r2SCANh gives Ge2As2Te5 [P-3m1, No. 164] a theoretical largest energy gap near the Fermi level of 0.580 eV and a theoretical highest occupied to lowest unoccupied eigenvalue gap of 0.580 eV.
GGA-PBEsol gives a neutral I vacancy in Na2HSI [P21/m] (40-atom cell) (remark: doubtful: the moment doesn't fit the electron count, so bands are partly filled on this k-mesh) a theoretical largest energy gap near the Fermi level of 2.629 eV and a theoretical highest occupied to lowest unoccupied eigenvalue gap of 0.000 eV.
PET-OMat-S (machine-learned potential) predicts that Co25Pb2 [R-3m, No. 166] (far pair) has a defect pairing energy (negative when pairing is favourable) of -0.078 eV.
BEEF-vdW gives Re_Mn in TiMnAl2 [P4/mmm, No. 123] (1 in 8) a density of states N(E) averaged over approximately EF ± 0.4 eV of 0.750 states/eV per atom, a spin polarisation of the electronic states near the Fermi level of -16.62 %, a total spin moment ms of the cell of 18.99 μ_B and a highest spin moment of any atom of 2.498 μ_B.
optB88-vdW predicts that Ag_Mg in MgYRh [Pnma, No. 62] (1 in 8) has a density of states N(E) averaged over approximately EF ± 0.4 eV of 0.500 states/eV per atom.
GGA-PBEsol gives MnRh5Cu2 [I4/mmm, No. 139] (remark: doubtful: it relaxed to a cell whose proportions differ from the given one's by over 8%) a density of states N(E) averaged over approximately EF ± 0.4 eV of 1.053 states/eV per atom, a spin polarisation of the electronic states near the Fermi level of 20.72 % and a highest spin moment of any atom of 2.378 μ_B.
r²SCAN predicts that a (100) surface slab of CuNb2O6 (about 11 Å thick (on the ordered crystal's own axes), with S for the outermost O) (remark: doubtful) has an ionization potential (IP) of 6.5 eV.
MACE-MPA-0 (machine-learned potential) predicts that Cd_Cu (next to 8 In and 2 Ni) in NiAgCu2In8 [C222, No. 21] (1 in 6) has an energy of substitution of 0.4 eV.
HISS gives a (101) surface slab of Ta3WMn2 (about 12 Å thick ({310} on the underlying cubic axes), with Fe for the outermost Mn) a magnetic moment of 0.2 μB/atom.
GGA-PBEsol predicts that a (1 0 0)-oriented Hf4GeSi surface [I422, No. 97] (9.8 Å film) has a density of states N(E) averaged over approximately EF ± 0.2 eV of 0.708 states/eV per atom.
GGA-PBEsol predicts that Au_Fe in WFeCo2 [P4/mmm, No. 123] (1 in 8) has an energy of substitution of 1.4 eV.
HSE06 gives Ta8CuN9 [R3m] (far pair) (remark: doubtful: it includes the strain energy of another functional's geometry) a defect pairing energy (negative when pairing is favourable) of 0.061 eV.